Computed values

At the optB88-vdW level, the (100) surface plane of titanium silicide Ti$_2$Si [I4/mcm] (15.2 Å slab) shows an electron work function of 3.38 eV.
According to DFT (r2SCAN), the (100) surface plane of FeSb$_2$O$_6$ [P4$_2$/mnm] (9.4 Å slab) has an electron work function of 5.81 eV.
At the r2SCAN+D3(BJ) level, a neutral Te interstitial in CdHg2ZnTe4 [P1] (32-atom cell, from the pure elements) shows an E$_f$ of 1.54 eV.
At the GW (G0W0@r2SCAN) level, the (110) surface plane of aluminum selenide Al$_2$Se$_3$ [Imm2] (7.3 Å slab) shows a calculated E$_g$ (direct) of 4.524 eV. In the lab, bulk Al2Se3 (wurtzite, P63mc) shows a band gap of 3.1 eV (298 K).
At the HISS level, the (10$\bar{1}$0) surface plane of titanium nickel silicide TiNiSi [P$\bar{6}$2m] (10.5 Å slab) (remark: doubtful: it includes the strain energy of another functional's geometry) shows an E$_{surf}$ of 2.86 J m-2.
At the hybrid DFT (HSE06) level, neutral antisite arsenic on the gallium sublattice (site 1 of 3) in ordered In$_{0.5}$Ga$_{0.5}$As$_{0.5}$Sb$_{0.5}$ [Pmm2] (24 atoms per supercell, pure elements as reference) (remark: doubtful: it includes the strain energy of another functional's geometry) shows an E$_f$ of 1.85 eV.
At the HISS level, neutral antisite rhodium on the gallium sublattice in RhZn$_2$Ga intermetallic [P6$_3$/mmc] (cell size N$_{atoms}$ = 32) shows a D(E) averaged from about 0.4 eV below to about 0.4 eV above E$_F$ of 0.275 states/eV per atom.
At the hybrid DFT (HSE06) level, the (11$\bar{2}$0) surface plane of ordered Ga$_{0.25}$Al$_{0.75}$P$_{0.5}$As$_{0.5}$ [P3m1] (5.9 Å slab) shows a calculated band gap of 1.74 eV.